When orthorhombic In$_2$Sn$_4$Bi (#65) is calculated with r2SCAN, the plasma energy ħω_p is 7.40 eV, the Fermi velocity v$_F$ (rms) is 10.8 ×10⁵ m/s, the interconnect figure of merit ρλ is 10.2 ×10⁻¹⁶ Ω m², the ħω_p,min is 5.41 eV, the Drude plasma energy (maximum over directions) is 9.25 eV and the ρλ product along the best axis is 6.89 ×10⁻¹⁶ Ω m².
We ran r2SCAN on tetragonal HfTiCu$_2$Ge$_4$ (#99) and found that its real relative permittivity (n² − k²) at 633 nm is 3.7 and its imaginary relative permittivity (2nk) at 633 nm is 24.
We ran r2SCAN on tetragonal Cu$_4$Te$_2$SeS (#121) and found that its shortest Cu–S bond length is 2.23 angstrom, its shortest Cu–Se bond length is 2.36 angstrom and its shortest Cu–Te bond length is 2.54 angstrom.
We ran r2SCAN on orthorhombic Pd$_3$Pt$_2$Zn (#65) and found that its product of resistivity and electron mean free path along the least favourable axis is 11.6 ×10⁻¹⁶ Ω m².